Crystal & Symmetry & Case & Method & Remark & Result \\
\hline
MgHgZn2S4 & Cm & - & vdW-DF-C09 & - & hole mass (harmonic mean over directions) 0.540 m_e \\
ordered MgZr$_{0.5}$Ti$_{0.5}$ & - & thin film exposing the (110) face, t ≈ 8 Å, outermost Mg atoms replaced with Li & HSE & - & spin polarisation near the Fermi level 8.05 %; largest spin moment on one atom 1.158 μB \\
zinc-blende BeSe & F-43m & P substituting for Be, 1 in 27 & TM & doubtful: the moment doesn't fit the electron count, so bands are partly filled on this k-mesh & net spin moment of the cell 0.553 μB; largest spin moment on one atom 0.139 μB \\
ordered CdS$_{0.5}$Te$_{0.5}$ & Pmn2$_{1}$, No. 31 & neutral copper at an interstitial site (Cu$_{\mathrm{i}}$), 32-atom supercell & r2SCAN+rVV10 & - & calculated widest gap near the Fermi level 0.717 eV; calculated gap between filled and empty levels 0.000 eV \\
(100)-oriented NbFeNi$_{2}$ surface & I4/mmm, No. 139 & 5.4-Å-thick slab & PBEsol+DMFT & - & largest lasting moment of a d shell in the paramagnet 2.497 μB; largest instantaneous moment of a d shell 2.715 μB \\
WNi2 & P6/mmm & (10-10) surface, 7.0 Å film & r²SCAN & - & density of states within about 0.2 eV of the Fermi level 0.950 states/eV per atom \\
TaMo$_{3}$Ge$_{4}$Si$_{4}$ & Pm, No. 6 & arsenic at the silicon position (As$_{\mathrm{Si}}$) (next to 3 Ge, 3 Mo, 2 Si and 2 Ta), substitution level 1/8 & HSE & - & substitution energy -0.11 eV \\
SbAsN$_{2}$O$_{2}$ & P1, No. 1 & - & r²SCAN & - & calculated band gap 2.15 eV \\
(101)-oriented Rh$_{2}$NiGa$_{3}$ surface & P4/mmm, No. 123 & 11.3-Å-thick slab & HSE & - & density of states within about 0.2 eV of the Fermi level 0.394 states/eV per atom \\
AgCu3Al6 & P3m1 & Zn substituting for Cu (site 1 of 3), 1 in 12 & MS-B86bl & doubtful: it includes the strain energy of another functional's geometry & substitution energy 1.07 eV \\
CdIn2O4 & I41/amd & C substituting for O, 1 in 16 & GGA-PBEsol & - & net spin moment of the cell 2.099 μB; largest spin moment on one atom 0.682 μB \\
Sr$_{2}$ScO$_{3}$Cl & P4/nmm, No. 129 & neutral vacant chlorine site (Vac$_{\mathrm{Cl}}$), supercell size: 28 atoms, reference: pure elements & GGA-PBEsol & - & defect formation energy 4.45 eV \\
ordered Mg$_{0.8}$Zn$_{0.2}$Ag & - & thin film exposing the (110) face, t ≈ 9 Å, outermost Mg atoms replaced with Cd & HSE12s & - & calculated band gap 0.00 eV \\
Li$_{2}$CuSbS$_{4}$ & Pc, No. 7 & - & GGA-PBEsol & - & hole mass (harmonic mean over directions) 0.796 m_e; energy of mixing from Cu3SbS4 and Li3SbS4 in the Pmn21 structure 0.520 meV/atom \\
Sc2Zr2Ag & I4/mmm & (110) surface, 6.7 Å film & r²SCAN & - & density of states within about 0.2 eV of the Fermi level 1.138 states/eV per atom \\
Sc2Rh3Ga & P-3m1 & neutral Sc vacancy (site 1 of 3), 36-atom cell, from the pure elements & GGA-PBEsol & - & defect formation energy 3.73 eV \\
MgAlGaS$_{2}$Se$_{2}$ & P1, No. 1 & - & DFT-LDA & doubtful & hole mass (harmonic mean over directions) 1.292 m_e \\
NbPd$_{12}$Al$_{3}$ & P4/mmm, No. 123 & zinc at the palladium position (Zn$_{\mathrm{Pd}}$) (site 2 of 5), 8.33% Zn doping & HSE & - & density of states within about 0.4 eV of the Fermi level 0.156 states/eV per atom \\
CuAu5Sn4 & I4 & (110) surface, 11.8 Å film & r²SCAN & - & surface energy 0.52 J/m2 \\
Ta10W & C2/m & - & r²SCAN & - & lattice constant a 13.58 Å; lattice constant b 4.656 Å; lattice constant c 7.163 Å; density 16.89 g/cm³; mean distance to the nearest neighbour 2.814 Å; β of the conventional cell 120.0 ° \\
Ta$_{2}$MnRu$_{3}$ & P4/mmm, No. 123 & - & GGA-PBEsol & - & density of states within about 0.4 eV of the Fermi level 0.635 states/eV per atom; spin polarisation near the Fermi level 14.55 %; largest spin moment on one atom 3.574 μB \\
CuGa2Te4 & I-42m & - & HISS & - & density of states within about 0.2 eV of the Fermi level 0.400 states/eV per atom \\
ScTl2BiS4 & P2/m & Se substituting for S (6-fold site), 1 in 16 & GGA-PBEsol & - & calculated widest gap near the Fermi level 0.391 eV; calculated gap between filled and empty levels 0.391 eV \\
ScHfIr2 & - & (100) film, about 9 Å thick ({110} on the underlying cubic axes), with Cu for the outermost Ir & r²SCAN & doubtful & density of states within about 0.2 eV of the Fermi level 0.799 states/eV per atom \\